Calculated properties

crystal	symmetry	case	functional	result
Ba2LaNbO6	C2/m	-3% uniaxial strain along [010]	PBEsol	E_strained − E_unstrained 6.653 meV/atom; axial stress under uniaxial loading (tensile positive) -4.387 GPa
Ba2TlNbO6	No. 148	-0.8% uniaxial strain along [0001]	r²SCAN	E_strained − E_unstrained 0.503 meV/atom; axial stress under uniaxial loading (tensile positive) -1.340 GPa
Mg3MnO4	No. 47	+1.6% biaxial strain in the (010) plane, other dimensions held	rigid-ion Morse (force field)	E_strained − E_unstrained 5.500 meV/atom; ⟨σ∥⟩ (tension positive) 5.318 GPa
TaMo7	No. 123	-0.8% uniaxial strain along [110]	SevenNet-0 (machine-learned potential)	E_strained − E_unstrained 0.398 meV/atom; axial stress under uniaxial loading (tensile positive) -0.970 GPa
α-titanium	-	+0.5% biaxial strain in the (11-20) plane	GFN1-xTB (tight binding)	E_strained − E_unstrained 1.224 meV/atom; ⟨σ∥⟩ (tension positive) 1.163 GPa
graphite (C)	P63/mmc	+4.5% shear strain between [11-20] and [0001]	r2SCAN+rVV10	E_strained − E_unstrained 0.283 meV/atom; shear component of the stress tensor 0.233 GPa
Y2GaAl4Si	No. 38	+1.5% biaxial strain in the (001) plane, other dimensions held	PET-OMat-S (machine-learned potential)	E_strained − E_unstrained 4.173 meV/atom; ⟨σ∥⟩ (tension positive) 2.281 GPa
orthorhombic copper germanide	-	-1% uniaxial strain along [100]	PET-MAD-S 1.6 (machine-learned potential)	E_strained − E_unstrained 0.553 meV/atom; axial stress under uniaxial loading (tensile positive) -1.429 GPa
In3GaAs2Sb2	Fmm2	+1.5% biaxial strain in the (001) plane, other dimensions held	LDA	E_strained − E_unstrained 4.813 meV/atom; ⟨σ∥⟩ (tension positive) 1.699 GPa
Ru2NiAl2	I4mm	-1.2% uniaxial strain along [001]	PET-OMat-S (machine-learned potential)	E_strained − E_unstrained 0.880 meV/atom; axial stress under uniaxial loading (tensile positive) -1.743 GPa
Cd5HgS3Te3	No. 8	+0.8% biaxial strain in the (001) plane	PET-MAD-S 1.6 (machine-learned potential)	E_strained − E_unstrained 0.639 meV/atom; ⟨σ∥⟩ (tension positive) 0.438 GPa
VSn4	No. 121	+2% uniaxial strain along [100], other dimensions held	PET-OMat-S (machine-learned potential)	E_strained − E_unstrained 0.356 meV/atom; axial stress under uniaxial loading (tensile positive) 0.952 GPa
cubic potassium hexafluoroaluminate	-	+2% biaxial strain in the (001) plane	SevenNet-l3i5 (machine-learned potential)	E_strained − E_unstrained 3.553 meV/atom; ⟨σ∥⟩ (tension positive) 1.638 GPa
CaLaSe2	No. 123	+0.75% biaxial strain in the (001) plane	PET-MAD-S 1.6 (machine-learned potential)	E_strained − E_unstrained 1.595 meV/atom; ⟨σ∥⟩ (tension positive) 1.216 GPa
Pb2ZrSnO6	No. 25	+2% biaxial strain in the (001) plane	PBEsol	E_strained − E_unstrained 9.182 meV/atom; ⟨σ∥⟩ (tension positive) 5.104 GPa
AgCu2In5	No. 8	-2.4% biaxial strain in the (001) plane, other dimensions held	PET-OMAD-S (machine-learned potential)	E_strained − E_unstrained 11.38 meV/atom; ⟨σ∥⟩ (tension positive) -4.042 GPa